First-principles data

## cadmium mercury telluride (CdHg$_5$Te$_6$) (P3m1, no. 156), neutral mercury vacancy (site 1 of 5), 36-atom supercell, elemental reference states
DFT (LDA) results
remark: doubtful: it includes the strain energy of another functional's geometry
formation energy: 2.0 eV

## cerium nickel silicide (CeNi$_2$Si$_2$) (I4/mmm, no. 139), neutral cerium vacancy, 25-atom supercell, elemental reference states
DFT (r2SCAN) results
formation energy: 4.9 eV

## titanium aluminum vanadium carbide (TiAlV$_2$C$_4$) (P$\bar{1}$, no. 2), neutral aluminum vacancy, 32-atom supercell, elemental reference states
hybrid DFT (HSE06) results
remark: doubtful: it includes the strain energy of another functional's geometry
formation energy: 4.3 eV

## Cu6Zn5Ge (P2/m), neutral Cu vacancy (next to 4 Cu, 1 Ge and 7 Zn), 24-atom cell, from the pure elements
DFT (PBEsol) results
formation energy: 0.6 eV

## tantalum tungsten nitride (Ta$_2$WN$_3$) (P3, no. 143), neutral tantalum vacancy (6-fold site), 36-atom supercell, elemental reference states
vdW-DF3-opt1 results
remark: doubtful: it includes the strain energy of another functional's geometry
formation energy: 0.3 eV

## indium gallium aluminum nitride (InGa$_3$Al$_2$N$_6$) (C222, no. 21), neutral interstitial hydrogen atom, 24-atom supercell, elemental reference states
DFT (PBEsol) results
formation energy: 2.6 eV

## Hf2TiS4Se2, neutral S vacancy (next to 3 Hf) in a sheet, 27-atom cell, from the pure elements
PET-OMat-S (machine-learned potential) results
formation energy: 2.7 eV

## As$_2$GeSc$_6$Te$_3$ (P$\bar{1}$, no. 2), neutral antisite germanium on the scandium sublattice (next to 2 As, 1 Ge and 3 Te), 36-atom supercell, elemental reference states
DFT (r2SCAN) results
formation energy: 3.1 eV